First-principles data

crystal  space group  functional  remark  result
monoclinic NaNiTe2  C2/c, no. 15  LAK  doubtful: it includes the strain energy of another functional's geometry  enthalpy of formation -0.34 eV atom⁻¹
monoclinic HgZn2O3  C2, no. 5  PBE  -  theoretical density 7.398 g/cm^3; average nearest-neighbor distance ⟨dNN⟩ 2.052 Å; a 10.91 Å; b 4.819 Å; c lattice constant 6.864 Å; β (conventional cell) 109.3 degrees